Task: estimate the r²SCAN+rVV10 result for a film of Ag(111) on Sr-ended SrHfO<sub>3</sub>(010) (remark: this method failed a lab check: a work of adhesion's change between two substrates).
Answer: interface separation energy 0.710 J m-2, work of adhesion W<sub>ad</sub> (at most 2γ_metal) 0.714 J m-2 and wetting angle θ 115 degrees

Task: estimate the HSE06 with spin–orbit coupling result for the MgS<sub>0.5</sub>Se<sub>0.5</sub>/In<sub>0.125</sub>Ga<sub>0.875</sub>As<sub>0.75</sub>P<sub>0.25</sub> interface grown on Ge(110).
Answer: barrier height for holes going from MgS<sub>0.5</sub>Se<sub>0.5</sub> to In<sub>0.125</sub>Ga<sub>0.875</sub>As<sub>0.75</sub>P<sub>0.25</sub> -1.98 eV, computed band gap E<sub>g</sub> of MgS<sub>0.5</sub>Se<sub>0.5</sub> 3.84 eV and computed band gap E<sub>g</sub> of In<sub>0.125</sub>Ga<sub>0.875</sub>As<sub>0.75</sub>P<sub>0.25</sub> 1.38 eV

Q: What does DFT (r2SCAN) give for CaV on an a-ZrO<sub>2</sub> substrate (remark: a learned potential made the glass)?
A: The electrode work function (WF) after interface cleavage is 2.98 eV and the work of separation with slabs frozen at the interface geometry is 3.32 J m-2.

Task: estimate the r²SCAN+rVV10 with HSE06 band edges result for LiPb(11-20) deposited on GdTaO<sub>4</sub>(001), coincidence cell 3 (remark: this method failed a lab check: a barrier's change between two metals on one substrate; 4f levels left out).
Answer: φ<sub>Bn</sub> 0.875 eV and φ<sub>Bp</sub> 4.73 eV

Task: estimate the r²SCAN+rVV10 result for Ge<sub>2</sub>ON<sub>2</sub>(110) on Ar(110).
Answer: work of separation per unit area 0.102 J m-2, smallest cross-interface atomic separation 3.20 Å and interface dipole potential 0.235 eV

Q: What does r²SCAN+rVV10 with HSE06 band edges give for AlN(11-20) covered by MgS(100)?
A: The barrier height for holes going from MgS to AlN is 0.341 eV and the barrier height for electrons going from AlN to MgS is -1.47 eV.

Task: estimate the r²SCAN+rVV10 with HSE06 band edges result for P-3m1 La2O3(0001) on I4/mmm Tb2O2Te(101) (remark: 4f levels left out).
Answer: barrier height for holes going from La<sub>2</sub>O<sub>3</sub> to Tb<sub>2</sub>O<sub>2</sub>Te -2.66 eV and barrier height for electrons going from Tb<sub>2</sub>O<sub>2</sub>Te to La<sub>2</sub>O<sub>3</sub> 0.848 eV

Q: What does r²SCAN+rVV10 give for cubic HfO<sub>2</sub>(111) on BaZrO<sub>3</sub>(100)?
A: The work of separation per unit area is 1.61 J m-2, the smallest cross-interface atomic separation is 2.02 Å and the interface dipole potential is 1.38 eV.

Task: estimate the r²SCAN+rVV10 with HSE06 band edges result for GaAs(110) covered by Mg<sub>2</sub>GeO<sub>4</sub>(110).
Answer: barrier height for holes going from Mg<sub>2</sub>GeO<sub>4</sub> to GaAs -2.97 eV and barrier height for electrons going from GaAs to Mg<sub>2</sub>GeO<sub>4</sub> 0.973 eV

Q: What does r²SCAN+rVV10 give for LaSn<sub>3</sub>(100) on PbSb<sub>2</sub>O<sub>6</sub>(10-12) (remark: this method failed a lab check: work of separation)?
A: The work of separation per unit area is 2.12 J m-2.

Q: What does r²SCAN+rVV10 give for Ge (100) on a LiCoO2 (10-14) substrate?
A: The work of separation per unit area is 1.33 J m-2, the smallest cross-interface atomic separation is 1.91 Å and the interface dipole potential is 0.473 eV.

Task: estimate the r²SCAN+rVV10 with HSE06 band edges result for GeSe(100) covered by Al<sub>5</sub>C<sub>3</sub>N(0001).
Answer: barrier height for holes going from Al<sub>5</sub>C<sub>3</sub>N to GeSe -0.165 eV and barrier height for electrons going from GeSe to Al<sub>5</sub>C<sub>3</sub>N 0.804 eV

Q: What does r²SCAN+rVV10 with HSE06 band edges give for P21/m HfTe3(001) on R-3c Al2O3(0001) (remark: this method failed a lab check: a barrier's change between two metals on one substrate)?
A: The φ<sub>Bn</sub> is 6.44 eV and the φ<sub>Bp</sub> is 1.75 eV.

Task: estimate the DFT (r2SCAN) result for NiB4 (R-3m).
Answer: V/N 7.3 A^3/atom

Task: estimate the r²SCAN+rVV10 result for TiPtSn(110) on TiNiSn(110).
Answer: work of separation per unit area 4.30 J m-2, smallest cross-interface atomic separation 2.53 Å and interface dipole potential 0.287 eV

Q: What does DFT (r2SCAN) give for PdZr on an a-SiO<sub>2</sub> substrate (remark: a learned potential made the glass)?
A: The gate electrode EWF is 3.83 eV, the electrode work function (WF) after interface cleavage is 3.66 eV and the work of separation with slabs frozen at the interface geometry is 1.95 J m-2.